| Formula | Case | Method | Remark | ²⁹Si Fermi contact term [MHz] | b(²⁹Si) (A∥ = a + 2b) [MHz] |
|---|---|---|---|---|---|
| Si | complex of a substitutional Sb atom and interstitial Si, charge 0, spin 1/2, about Cs symmetry, nucleus: Si with 4 Si at 2.32 to 2.37 Å, 5.08 Å from the atom with the most spin, mean of 2 alike | PBEsol on HSE06 geometries | the isotropic part lacks core polarization | -40.7 | -2.81 |
| 4H-SiC | complex of an As-on-Si substitution and a C vacancy, 4H polytype, charge 0, spin 1/2, on the hexagonal site of Si and the quasi-cubic site of C, about Cs symmetry, nucleus: Si with 4 C at 1.88 to 1.90 Å, 3.06 Å from the atom with the most spin, mean of 2 alike | DD-PBE0 on HSE06 geometries | the isotropic part lacks core polarization | -28.1 | -2.85 |